With r²SCAN, we obtain for InMg2LaGe (I4mm) (remark: metallic, and in good metals electrons carry most of the heat) a bulk over shear modulus of 1.75, a longitudinal sound speed of 4.43 km/s, a transverse sound speed of 2.52 km/s, a mean sound speed of 2.81 km/s, a Debye temperature of 288 K and a minimum lattice thermal conductivity of 0.63 W/(m K).
With r²SCAN+U, we obtain for MnH2Se2O8 (P21/c) an elastic constant (C44) of 16.1 GPa, an elastic constant (C55) of 17.1 GPa, an elastic constant (C66) of 15.2 GPa, an elastic constant (C15) of -2.1 GPa, an elastic constant (C25) of -2.7 GPa and an elastic constant (C35) of -2.9 GPa.